Computed values

Task: estimate the BEEF-vdW result for a sodium dopant on an aluminum site (Na_Al) in Al12W (Im-3, cubic) (1 out of 24).
Answer: density of states N(E) averaged over approximately E_F ± 0.4 eV 0.403 states/eV per atom

Q: What does DFT (r2SCAN) give for a tin dopant on an aluminum site (Sn_Al) (8-fold site) in Al9Ag2Ca3 (C2/m, monoclinic) (1 out of 18)?
A: The density of states N(E) averaged over approximately E_F ± 0.4 eV is 0.278 states/eV per atom.

Task: estimate the DFT (r2SCAN) result for a molybdenum dopant on a tantalum site (Mo_Ta) in ZnFe4Ta (F-43m, cubic) (1 out of 4) (remark: doubtful).
Answer: density of states N(E) averaged over approximately E_F ± 0.4 eV 0.605 states/eV per atom, spin polarization P close to the Fermi level 1.53 %, cell spin magnetic moment 29.08 μ_B and maximum atom-resolved spin moment 2.257 μ_B

Task: estimate the SOGGA11 result for Ga5MnZr (P4/mmm, tetragonal).
Answer: density of states N(E) averaged over approximately E_F ± 0.4 eV 0.585 states/eV per atom and maximum atom-resolved spin moment 0.002 μ_B

Q: What does DFT (LDA) give for a neutral vacant nickel site (Va_Ni) (site 2 of 3) in Ni3Sb (I4/mmm, tetragonal) (simulation box of 32 atoms)?
A: The density of states N(E) averaged over approximately E_F ± 0.4 eV is 0.844 states/eV per atom.

Task: estimate the DFT (r2SCAN) result for a neutral silver-on-zinc antisite defect (Ag_Zn) (site 3 of 3) in Ga3Zn4AgSr2 (P-4m2, tetragonal) (simulation box of 30 atoms).
Answer: density of states N(E) averaged over approximately E_F ± 0.4 eV 0.380 states/eV per atom

Q: What does EV93 give for a neutral vacant beryllium site (Va_Be) (12-fold site) in Hf2Be17 (R-3m, rhombohedral) (simulation box of 38 atoms)?
A: The density of states N(E) averaged over approximately E_F ± 0.4 eV is 0.186 states/eV per atom.

Q: What does SOGGA give for a neutral silver-on-gold antisite defect (Ag_Au) (next to 2 Pd and 6 Sn) in Sn8AgAu4Pd3 (P-3m1, trigonal) (simulation box of 48 atoms)?
A: The density of states N(E) averaged over approximately E_F ± 0.4 eV is 0.375 states/eV per atom.